| Crystal | Symmetry | Case | Theory | Remark | ¹⁸¹Ta anisotropic hyperfine parameter b (A∥ = a + 2b) [MHz] |
|---|---|---|---|---|---|
| ordered Hf0.5Zr0.5O2 | Pc | Ga_Hf–Ta_Hf center, polar orthorhombic phase, Hf and Zr in alternate (001) planes, charge +1, spin 1/2, about C1 symmetry, nucleus: Ta with 7 O at 1.92 to 2.27 Å, part of the defect, 4.22 Å from the atom with the most spin | PBEsol on HSE06 geometries | transition-metal guests' couplings missed their lab check; a lower, rearranged state exists; the isotropic part lacks core polarization | 0.52 |